First-principles data

Within r²SCAN, SnCu₂Li (space group P6₃/mmc) (after r2SCAN structural relaxation) is found to have an areal ballistic conductance for transport normal to the (0001) plane of 0.597 ×10¹⁵ S/m², an areal ballistic conductance for transport normal to the (101̄0) plane of 0.538 ×10¹⁵ S/m², an areal ballistic conductance for transport normal to the (112̄0) plane of 0.538 ×10¹⁵ S/m² and an areal ballistic conductance for transport normal to the (101̄1) plane of 0.557 ×10¹⁵ S/m².

SrPb (space group Cmcm) (r2SCAN structure, axes c < a < b) was studied in GGA-PBEsol, where its areal ballistic conductance for transport normal to the (001) plane equals 0.279 ×10¹⁵ S/m², its areal ballistic conductance for transport normal to the (100) plane equals 0.215 ×10¹⁵ S/m², its areal ballistic conductance for transport normal to the (010) plane equals 0.160 ×10¹⁵ S/m², its areal ballistic conductance for transport normal to the (110) plane equals 0.219 ×10¹⁵ S/m², its areal ballistic conductance for transport normal to the (101) plane equals 0.263 ×10¹⁵ S/m² and its areal ballistic conductance for transport normal to the (011) plane equals 0.266 ×10¹⁵ S/m².